non-crystalline HfSiO4, reaction Si-O + CH3OH → Si-OCH3 + H-O of one molecule with one Si-O bond, local environment of one typical 1.66 Å bond: 4 O around the attacked Si, 1 Si and 2 Hf around the leaving O, whose remaining bonds make 100° and 101° with that bond by PBE0-D3(BJ) on r2SCAN+rVV10 geometries (remark: the same calculation in r2SCAN+rVV10 missed its lab check on reaction energies; a learned potential made the glass; other bonds change too; the search is unsure in glasses with a metal) -> energy change on reaction, starting from the free gas and the gas-free glass (negative when favoured) 0.83 eV
wurtzite gallium mononitride (P63mc), substitutional lithium on the gallium site adjacent to substitutional manganese on the gallium site (Li_Ga–Mn_Ga), ground-state configuration in each charge state by DFT-r2SCAN (remark: not checked against measurements) -> lowest eigenvalue of the elastic dipole tensor in charge state 0 (positive for lattice expansion) -2.7 eV, intermediate principal elastic dipole component, charge 0 (sign convention: positive = expansive) -1.1 eV, elastic dipole tensor, max. principal value (q = 0, > 0 for expansion) 0.0 eV
monoclinic HfO2 (P21/c), C on O's site next to Ta on Hf's site, charge +2, spin 1/2, on the O site with 3 Hf at a mean 2.08 Å, about C1 symmetry, nucleus: C with 1 O at 1.44 Å, 1 Ta at 2.05 Å and 1 Hf at 2.28 Å, part of the defect and with the most spin by r2SCAN on HSE06 geometries (remark: in a test radical the isotropic part was over 25% off the all-electron value) -> isotropic ¹³C hyperfine coupling constant 151 MHz, anisotropic ¹³C HFC A_aniso (A∥ = A_iso + 2A_aniso) 64.3 MHz
wurtzite zinc monoxide (P63mc), substitutional copper on the zinc site adjacent to an oxygen vacancy (Cu_Zn–V_O), overall spin moment 1 μB when the defect charge is 0, 0 μB when it is -1 by HISS (remark: one charge is never the lowest (negative U); such values missed their lab check) -> lattice relaxation energy in charge state 0, starting from the relaxed structure of charge state -1 1.07 eV, Huang–Rhys factor for lattice relaxation after the charge-state change -1 → 0, evaluated in charge state 0 57, effective phonon energy ħΩ in charge state 0, along the 0/-1 configuration coordinate 16 meV, lattice relaxation energy in charge state -1, starting from the relaxed structure of charge state 0 1.18 eV, Huang–Rhys factor for lattice relaxation after the charge-state change 0 → -1, evaluated in charge state -1 48, effective phonon energy ħΩ in charge state -1, along the 0/-1 configuration coordinate 22 meV